Task: estimate the PBEsol result for Si-substituted Mo site at the tetragonal MoSi2(110)–bcc Ta(110) coincidence-lattice interface (area per antisite 1.06 nm², commensurate at 3:7 surface cells, twist angle of 24.7°, in-plane strains of 1.4% and -3.1% in Ta) (remark: not checked against measurements; an idealized interface, with no sites tried inside the Ta).
Answer: segregation energy from a substitutional site in bulk MoSi2 (negative if bound) (most stable site) -2.81 eV

Task: estimate the PBEsol result for Cu substituting for Mo at the coincidence interface of tetragonal MoSi2(110) with N-terminated wurtzite AlN(000-1) (one solute atom per 0.71 nm², matched at 4:9 surface cells, rotated by 0.1°, AlN strained by -2.8% and -3.1%) (remark: not checked against measurements; an idealized interface, with no sites tried inside the AlN).
Answer: segregation energy from a substitutional site in bulk MoSi2 (negative if bound) (most stable site) -2.20 eV

Task: estimate the PBEsol result for Mn substituting for Mo at the coincidence interface of tetragonal MoSi2(110) with Ti-terminated TiN(111) (one solute atom per 0.71 nm², matched at 4:9 surface cells, rotated by 0.1°, TiN strained by 0.9% and 0.6%) (remark: not checked against measurements; an idealized interface, with no sites tried inside the TiN).
Answer: segregation energy from a substitutional site in bulk MoSi2 (negative if bound) (most stable site) -0.57 eV

Q: What does r2SCAN give for C11b MoSi2 with Ti substituted on Si sites at the (114)[1-10] symmetric tilt grain boundary (solute on the Si site 3.0 Å away from the interface plane, boundary area of 0.81 nm² per solute atom) (remark: not checked against measurements)?
A: The segregation energy from a substitutional site in bulk MoSi2 (negative if bound) is -0.26 eV.

Q: What does r2SCAN give for S substituting for Mo at the coincidence interface of tetragonal MoSi2(110) with Ru(0001) (substituting on the most compressed Mo site, one solute atom per 1.24 nm², matched at 7:19 surface cells, rotated by 4.2°, Ru strained by 1.6% and 1.3%) (remark: not checked against measurements; an idealized interface, with no sites tried inside the Ru)?
A: The segregation energy from a substitutional site in bulk MoSi2 (negative if bound) is -2.53 eV.